First-principles data

With harmonic transition-state theory on rev-vdW-DF2, we obtain for CH$_3$CCHC(CH)O* → CH$_3$CCHC(C)O* + H* on Mo(321) (remark: this method missed its lab check on barriers) a log10 of the forward rate constant in s⁻¹ (200 °C) of 10.6, a log10 of the forward rate constant in s⁻¹ (300 °C) of 11.1, a log10 of the forward rate constant in s⁻¹ (400 °C) of 11.4 and a log10 of the backward rate constant in s⁻¹ (300 °C, per site at unit coverages) of 4.8.
Calculations on the elementary step CH$_3$C(C)CH* + * → CH$_3$CC* + CH* on Al-terminated Al$_3$Ti(110) with harmonic transition-state theory on optB88-vdW//rev-vdW-DF2 (remark: the same calculation in rev-vdW-DF2 missed its lab check on barriers) yield a log10 of the forward rate constant in s⁻¹ (200 °C) of -1.4, a log10 of the forward rate constant in s⁻¹ (300 °C) of 1.0, a log10 of the forward rate constant in s⁻¹ (400 °C) of 2.8 and a log10 of the backward rate constant in s⁻¹ (300 °C, per site at unit coverages) of 6.2.
With harmonic transition-state theory on RPBE//rev-vdW-DF2, we obtain for the dissociation of Mo(HCl)NCl3* into MoNCl3* and HCl* on Mo/N-terminated β-Mo2N(001) (remark: only an estimate, as no saddle converged) a log10 of the forward rate constant in s⁻¹ (200 °C) of 12.4, a log10 of the forward rate constant in s⁻¹ (300 °C) of 12.4, a log10 of the forward rate constant in s⁻¹ (400 °C) of 12.4 and a log10 of the backward rate constant in s⁻¹ (300 °C, per site at unit coverages) of 10.3.
With harmonic transition-state theory on rev-vdW-DF2, we obtain for the reaction Ru(C2H5)Cp(CO)2* → RuCp(CO)2* + C2H5* on Ru(0001) precovered with 5.0 O per nm² (1.59 nm² cell) (remark: this method missed its lab check on clean surfaces' barriers; may be too fast, as any rise to the separated fragments isn't counted) a log10 of the forward rate constant in s⁻¹ (200 °C) of 6.4, a log10 of the forward rate constant in s⁻¹ (300 °C) of 7.5, a log10 of the forward rate constant in s⁻¹ (400 °C) of 8.3 and a log10 of the reaction probability per collision from the gas (300 °C, if the layer doesn't block it) of 0.0.
With harmonic transition-state theory on RPBE//rev-vdW-DF2, we obtain for the reaction SiH2CH3* → SiHCH3* + H* on Si-terminated NiSi2(111) a log10 of the forward rate constant in s⁻¹ (200 °C) of 3.5, a log10 of the forward rate constant in s⁻¹ (300 °C) of 5.0, a log10 of the forward rate constant in s⁻¹ (400 °C) of 6.1 and a log10 of the backward rate constant in s⁻¹ (300 °C, per site at unit coverages) of 6.2.
With harmonic transition-state theory on RPBE//rev-vdW-DF2, we obtain for CHNH$_2$* → NH$_2$* + CH* on TiSi(210) (Si-term., b < c < a) a log10 of the forward rate constant in s⁻¹ (200 °C) of 3.3, a log10 of the forward rate constant in s⁻¹ (300 °C) of 5.1, a log10 of the forward rate constant in s⁻¹ (400 °C) of 6.4 and a log10 of the backward rate constant in s⁻¹ (300 °C, per site at unit coverages) of 2.8.
Calculations on SiH$_3$F_ads → SiH$_3$_ads + F_ads on silicon-terminated CoSi$_2$(111) with harmonic transition-state theory on optB88-vdW//rev-vdW-DF2 (remark: the same calculation in rev-vdW-DF2 missed its lab check on barriers) yield a log10 of the forward rate constant in s⁻¹ (200 °C) of 3.2, a log10 of the forward rate constant in s⁻¹ (300 °C) of 4.7, a log10 of the forward rate constant in s⁻¹ (400 °C) of 5.8, a log10 of the backward rate constant in s⁻¹ (300 °C, per site at unit coverages) of 1.3 and a log10 of the reaction probability per collision from the gas (300 °C) of -7.6.
Calculations on CF$_3$C(O)$_2$CHC(CF$_3$)O* → CHC(CF$_3$)O* + CF$_3$C(O)O* on Cu(111) with harmonic transition-state theory on rev-vdW-DF2 (remark: this method missed its lab check on barriers) yield a log10 of the forward rate constant in s⁻¹ (200 °C) of 6.6, a log10 of the forward rate constant in s⁻¹ (300 °C) of 7.8, a log10 of the forward rate constant in s⁻¹ (400 °C) of 8.6 and a log10 of the backward rate constant in s⁻¹ (300 °C, per site at unit coverages) of 2.4.
With harmonic transition-state theory on RPBE//rev-vdW-DF2, we obtain for CF$_3$CO* dissociation to CF$_3$* + CO* on CO-precovered Rh(111) (4.0 CO nm⁻²) (1.01 nm² cell) a log10 of the forward rate constant in s⁻¹ (200 °C) of -1.1, a log10 of the forward rate constant in s⁻¹ (300 °C) of 1.4, a log10 of the forward rate constant in s⁻¹ (400 °C) of 3.2 and a log10 of the backward rate constant in s⁻¹ (300 °C, per site at unit coverages) of -7.2.
With harmonic transition-state theory on optB88-vdW//rev-vdW-DF2, we obtain for the surface reaction CHCHCHC(a) → CHCHC(a) + CH(a) on ZrSi$_2$(021) terminated by Si (cell with c < a < b) (remark: the same calculation in rev-vdW-DF2 missed its lab check on barriers) a log10 of the forward rate constant in s⁻¹ (200 °C) of 0.6, a log10 of the forward rate constant in s⁻¹ (300 °C) of 2.8, a log10 of the forward rate constant in s⁻¹ (400 °C) of 4.4 and a log10 of the backward rate constant in s⁻¹ (300 °C, per site at unit coverages) of -3.7.
Calculations on the reaction Ti(N(CH3)2)Cp(NH)* → Ti(N(CH3)2)(Cp)* + NH* on N/Ti-terminated TiN(100) with harmonic transition-state theory on r²SCAN+rVV10//rev-vdW-DF2 (remark: the same calculation in rev-vdW-DF2 missed its lab check on barriers) yield a log10 of the forward rate constant in s⁻¹ (200 °C) of -11.5, a log10 of the forward rate constant in s⁻¹ (300 °C) of -7.1, a log10 of the forward rate constant in s⁻¹ (400 °C) of -4.0 and a log10 of the backward rate constant in s⁻¹ (300 °C, per site at unit coverages) of 8.7.
With harmonic transition-state theory on RPBE//rev-vdW-DF2, we obtain for CHCHCHCHCH* dissociation to CHCHCHCH* and CH* on the silicon-terminated hexagonal MoSi$_2$(10-11) surface a log10 of the forward rate constant in s⁻¹ (200 °C) of 1.2, a log10 of the forward rate constant in s⁻¹ (300 °C) of 3.2, a log10 of the forward rate constant in s⁻¹ (400 °C) of 4.6 and a log10 of the backward rate constant in s⁻¹ (300 °C, per site at unit coverages) of 4.5.
Calculations on the reaction RhCl* + H* → Rh* + HCl* on Si-terminated MnP-type RhSi(011) (axes b < a < c) with harmonic transition-state theory on rev-vdW-DF2 (remark: this method missed its lab check on barriers) yield a log10 of the forward rate constant in s⁻¹ (200 °C, per site at unit coverages) of -1.0, a log10 of the forward rate constant in s⁻¹ (300 °C, per site at unit coverages) of 1.7, a log10 of the forward rate constant in s⁻¹ (400 °C, per site at unit coverages) of 3.5 and a log10 of the backward rate constant in s⁻¹ (300 °C, per site at unit coverages) of 12.2.
With harmonic transition-state theory on optB88-vdW//rev-vdW-DF2, we obtain for the dissociation step *CH$_2$NCH → *CH$_2$ + *HCN on the (100) facet of HfN terminated by both Hf and N (remark: the same calculation in rev-vdW-DF2 missed its lab check on barriers; the program warned about an electronic state) a log10 of the forward rate constant in s⁻¹ (200 °C) of 5.9, a log10 of the forward rate constant in s⁻¹ (300 °C) of 7.2, a log10 of the forward rate constant in s⁻¹ (400 °C) of 8.1 and a log10 of the backward rate constant in s⁻¹ (300 °C, per site at unit coverages) of 4.2.
Calculations on the reaction CH3C(N)NC* → CH3CN* + CN* on Ir(111) with harmonic transition-state theory on rev-vdW-DF2 (remark: this method missed its lab check on barriers) yield a log10 of the forward rate constant in s⁻¹ (200 °C) of 4.0, a log10 of the forward rate constant in s⁻¹ (300 °C) of 5.7, a log10 of the forward rate constant in s⁻¹ (400 °C) of 7.0 and a log10 of the backward rate constant in s⁻¹ (300 °C, per site at unit coverages) of 8.7.
Calculations on the decomposition CH$_3$N(CH$_3$)CH$_2$C(CH$_2$)O* → CH$_3$N(CH$_3$)CHC(CH$_2$)O* + H* over Ni-terminated δ-Ni$_2$Si(100), indexed with b < a < c with harmonic transition-state theory on rev-vdW-DF2 (remark: this method missed its lab check on barriers) yield a log10 of the forward rate constant in s⁻¹ (200 °C) of 4.2, a log10 of the forward rate constant in s⁻¹ (300 °C) of 6.1, a log10 of the forward rate constant in s⁻¹ (400 °C) of 7.4 and a log10 of the backward rate constant in s⁻¹ (300 °C, per site at unit coverages) of 7.8.